Calculated properties

| Compound | Space group | System | Theory | Result | experimental value |
|---|---|---|---|---|---|
| cubic TiNiCuAl | F-43m | biaxial ε∥ = -1%, (001) plane | r2SCAN | minimum optical phonon frequency ω_min at the Γ point (imaginary modes negative) 133.8 cm^-1 | - |
| L12 ZrPt3 | - | - | r2SCAN | crystallographic density Dx 17.27 g/cm^3; mean nearest-neighbour (NN) spacing 2.844 Å; cell length a 4.022 Å; ⟨d⟩ from the Zr site to its 12 NNs 2.844 Å | a = 3.99 Å |